DFT-PBE gives the chalcopyrite silver indium diselenide(110) surface (4.4 Å thick film) a theoretical minimum vertical band gap of 1.939 eV. When bulk AgInSe2 (I-42d) is measured, the band gap is 1.18 eV.